Simulation summary

| Formula | Symmetry | Method | Result |
|---|---|---|---|
| Sc2Mn4Ga3C3 | C2/c | r2SCAN | per-atom electron population of the occupied Ga(4p) states 2.5; mean energy of the filled gallium 4p states measured from the Fermi level -3.76 eV; per-atom electron population of the occupied C(2p) states 3.4; mean energy of the filled carbon 2p states measured from the Fermi level -4.35 eV |
| Na6NiI8 | Fm-3m | r2SCAN+U+rVV10 | per-atom electron population of the occupied Ni(3d) states 8.4; centroid of the occupied Ni 3d PDOS (E_VBM = 0) -3.50 eV; per-atom electron population of the occupied I(5p) states 5.6; centroid of the occupied I 5p PDOS (E_VBM = 0) -1.18 eV |
| Zr5Sb3S | P6_3/mcm | r2SCAN | per-atom electron population of the occupied Zr(4d) states 3.3; mean energy of the filled zirconium 4d states measured from the Fermi level -2.50 eV; per-atom electron population of the occupied Sb(5s) states 1.5; mean energy of the filled antimony 5s states measured from the Fermi level -10.55 eV; per-atom electron population of the occupied Sb(5p) states 3.6; mean energy of the filled antimony 5p states measured from the Fermi level -3.92 eV |
| LaAu2GaAl | P4/nmm | r2SCAN | per-atom electron population of the occupied Ga(4s) states 1.3; mean energy of the filled gallium 4s states measured from the Fermi level -6.52 eV; per-atom electron population of the occupied Ga(4p) states 2.4; mean energy of the filled gallium 4p states measured from the Fermi level -2.85 eV; per-atom electron population of the occupied Al(3p) states 2.3; mean energy of the filled aluminum 3p states measured from the Fermi level -3.13 eV |
| Mn2Ti3Nb(PO4)6 | R3 | r2SCAN+U | per-atom electron population of the occupied Mn(3d) states 5.1; centroid of the occupied Mn 3d PDOS (E_VBM = 0) -4.18 eV; per-atom electron population of the occupied Ti(3d) states 2.1; centroid of the occupied Ti 3d PDOS (E_VBM = 0) -3.62 eV; per-atom electron population of the occupied Nb(4d) states 2.6; centroid of the occupied Nb 4d PDOS (E_VBM = 0) -7.37 eV |
| C16H16NOP | P2_1 | r2SCAN+rVV10 | per-atom electron population of the occupied C(2p) states 2.9; centroid of the occupied C 2p PDOS (E_VBM = 0) -5.12 eV; per-atom electron population of the occupied H(1s) states 0.7; centroid of the occupied H 1s PDOS (E_VBM = 0) -5.87 eV; per-atom electron population of the occupied P(3p) states 3.1; centroid of the occupied P 3p PDOS (E_VBM = 0) -1.88 eV |
| CrSnRuO6 | P42nm | r2SCAN+U | per-atom electron population of the occupied Ru(4d) states 5.5; centroid of the occupied Ru 4d PDOS (E_VBM = 0) -4.42 eV; per-atom electron population of the occupied O(2p) states 4.9; centroid of the occupied O 2p PDOS (E_VBM = 0) -3.68 eV |
| Zr3Nb2Ge3 | P6_3/mcm | r2SCAN | per-atom electron population of the occupied Ge(4p) states 3.0; mean energy of the filled germanium 4p states measured from the Fermi level -3.29 eV |
| NaLa2RhO6 | P2_1/c | r2SCAN | per-atom electron population of the occupied La(5d) states 1.1; centroid of the occupied La 5d PDOS (E_VBM = 0) -3.14 eV; per-atom electron population of the occupied La(4f) states 0.2; centroid of the occupied La 4f PDOS (E_VBM = 0) -2.21 eV; per-atom electron population of the occupied Rh(4d) states 6.6; centroid of the occupied Rh 4d PDOS (E_VBM = 0) -4.33 eV |
| K6AlBi3 | P2_1/m | r2SCAN+rVV10 | per-atom electron population of the occupied K(3p) states 6.0; centroid of the occupied K 3p PDOS (E_VBM = 0) -15.19 eV; per-atom electron population of the occupied Al(3p) states 2.0; per-atom electron population of the occupied Bi(6s) states 1.7; centroid of the occupied Bi 6s PDOS (E_VBM = 0) -9.98 eV; per-atom electron population of the occupied Bi(6p) states 4.4 |
| BaAgCdCl6 | C2 | r2SCAN+rVV10 | per-atom electron population of the occupied Cl(3p) states 5.7; centroid of the occupied Cl 3p PDOS (E_VBM = 0) -1.93 eV |
| C20H20I3N4O2Re | P-1 | r2SCAN+rVV10 | per-atom electron population of the occupied N(2p) states 3.5; centroid of the occupied N 2p PDOS (E_VBM = 0) -6.11 eV; per-atom electron population of the occupied H(1s) states 0.7; centroid of the occupied H 1s PDOS (E_VBM = 0) -6.76 eV; per-atom electron population of the occupied Re(5d) states 4.6; centroid of the occupied Re 5d PDOS (E_VBM = 0) -3.58 eV |